{"formula": "free-standing (011) slab of antipolar orthorhombic (Pbca) HfO2 with 12 cation layers", "case": "indexed on a 10.0 × 5.2 × 5.0 Å cell, bare", "xc": "r2SCAN+rVV10", "remark": "not checked against measurements", "surface energy γ (mean of both faces) [J/m²]": 2.19, "total energy relative to the bulk m-phase (P21/c) [meV per cation]": 435.5, "ΔE_bulk of the parent phase relative to the m-phase (P21/c) [meV per cation]": 24.0, "magnitude of the vacuum-level offset between the two faces [eV]": 0.00}